crystal	symmetry	case	theory	magnetic moment [μB per atom]
ZnEr	-	thin film exposing the (110) face, ca. 7 Å thick, outermost erbium exchanged for yttrium	hybrid DFT (HSE06)	0.5
VTi$_3$O$_6$	R3	-	OFR2	0.1
AlOsO$_4$	P2$_1$/c	-	SCAN	0.2
ZnIr$_3$Fe$_2$ (1 0 1)	P4/mmm	d$_{slab}$ = 7.8 Å	hybrid DFT (HSE06)	1.3